First-principles data

Crystal & Case & Functional & Remark & Result \\
\hline
amorphous Y2Si2O7 & reaction Si-O + NH3 → Si-NH2 + H-O of one molecule with one Si-O bond, at one 1.64 Å bond picked as typical, with the attacked Si bonded to 4 O, and the leaving O to 1 Si and 2 Y at angles of 121° and 128° to the bond & r²SCAN on r²SCAN+rVV10 geometries & barely checked against measurements; a learned potential made the glass; other bonds change too; probably about 0.2 eV too low, to judge by coupled cluster on molecules; the search is unsure in glasses with a metal; the highest of 4 saddles; the H passes by way of another atom; includes the molecule's move from another atom, where it may react more easily; a higher saddle may lie on the way & reaction barrier measured from the molecule's most stable state beside the bond 2.38 eV \\
atomic C adsorbed on Al-terminated RuAl(100) precovered with 11.2 CO per nm² & 1.07 nm² cell & rev-vdW-DF2 & this method missed its lab check on clean surfaces; an adsorbed state may be short-lived & reaction energy of formation from gaseous CH$_4$ and gaseous H$_2$ 3.21 eV; ΔE$_{ads}$ relative to the clean surface (positive = weaker adsorption) 0.68 eV \\
gas-phase dissociative ionization e⁻ + MgCp(NEt2) → MgCp + NEt2⁺ (rearranged) + 2 e⁻ & - & B2GP-PLYP-D3(BJ)//ωB97X-D3(BJ) & not checked against measurements & thermochemical threshold at 0 K 8.10 eV \\
low-cristobalite SiO$_2$(101) carrying 4.9 single (Q³) SiOH groups per 100 Å² & reaction O-H* + ZrCp(NMe2)3 → O-Zr(NMe2)3* + CpH (first ligand exchange), 1.63 nm² supercell & r²SCAN+rVV10 & not checked against measurements & reactant adsorption energy (negative if bound) -1.11 eV; reaction energy from separated reactants to separated products at the most favorable site found -0.94 eV \\